Simulation summary

Crystal & System & Functional & Remark & Result \\
\hline
an isolated pair of neutral In and Ta atoms & lowest electronic state found, relative to the separate atoms & scalar-relativistic CCSD(T) & not checked against measurements; lacks spin-orbit coupling, which matters here & interaction energy at a separation of 1.8 Å 9.595 eV; interaction energy at a separation of 2 Å 3.384 eV; interaction energy at a separation of 2.2 Å 0.620 eV; interaction energy at a separation of 2.4 Å -0.830 eV; interaction energy at a separation of 2.6 Å -1.461 eV \\
gas-phase ion-pair formation e⁻ + Mo(iPrCp)H → Mo(iPrCp)⁺ (rearranged) + H⁻ + e⁻ & - & B2GP-PLYP-D3(BJ)//ωB97X-D3(BJ) & not checked against measurements; a ground state's spin is unsure & reaction threshold energy from thermochemistry at 0 K 8.05 eV \\